First-principles data

Compound & Space group & Method & Remark & Result \\
\hline
MnFeNi$_2$ intermetallic & I$\bar{4}$m2 & DFT-PBEsol & not the ground state & net magnetization 1.80 Bohr magnetons per atom \\
YSc2InN4 & I-4m2 & PET-MAD-S 1.6 (machine-learned potential) & without LO-TO splitting & highest Γ-point phonon frequency 513 cm⁻¹ \\